Compound; Space group; Functional; Formation energy per atom [eV per atom]
RbAgMnTe2; Cmme; r²SCAN+rVV10; -0.69
CrNiRh2; Pmmm; DFT-r2SCAN; -0.05
Co3ZnIn2; P4/mmm; DFT-r2SCAN; 0.16
CuV2Te2O10; P-1; DFT-r2SCAN; -1.70
Ca8Sb4H2O; I4/mmm; DFT-r2SCAN; -1.43
Mg2BiH; Pnma; DFT-r2SCAN; -0.27
K3ZnMn2F9; P-3m1; r²SCAN+U; -2.97
Ag2CuF6; P21/c; r²SCAN+U; -1.50
LaAgGa2; Pnma; DFT-r2SCAN; -0.58
CoRhIr2; I-4m2; DFT-r2SCAN; 0.00
CaSi(BO3)2; R-3; DFT-r2SCAN; -2.90
Y3Mg2RuIr2Zn; Amm2; DFT-r2SCAN; -0.56
Cs2AgGa3F12; R-3m; DFT-r2SCAN; -2.82
Ca2Pd3Ga4Si; P-4m2; DFT-r2SCAN; -0.65
Au2TaAl; P4mm; DFT-r2SCAN; -0.26
YHfF7; P21; DFT-r2SCAN; -4.25
Cs2Cu2SeS; Amm2; r²SCAN+rVV10; -0.86
ScIn(AsO4)2; I-4m2; DFT-r2SCAN; -2.02
KCe(SO4)2; P-1; r²SCAN+U; -2.38
BaCo(SeO3)2; C2/c; r²SCAN+U; -1.60
Y3RhIr2Zn3; P-62m; DFT-r2SCAN; -0.74
Hf6Co5Ru; Immm; DFT-r2SCAN; -0.47
MoMnP; P21/m; DFT-r2SCAN; -0.49
Li4TbHo3Te8; R-3m; r²SCAN+rVV10; -1.52
LaPtGaN; P4/nmm; DFT-r2SCAN; -1.15
Ba6GeS2Cl3; C2/m; r²SCAN+rVV10; -2.12
Mg3In6Ga2; I4/mmm; DFT-r2SCAN; -0.03
SrLa5; P4/mmm; DFT-r2SCAN; 0.01
Rb2HgUCl6; P21/m; r²SCAN+rVV10; -2.01
BaIr2Al9; P6/mmm; DFT-r2SCAN; -0.62
Y3CP; Cmcm; DFT-r2SCAN; -0.94
Co2Pt; Cmcm; DFT-r2SCAN; -0.08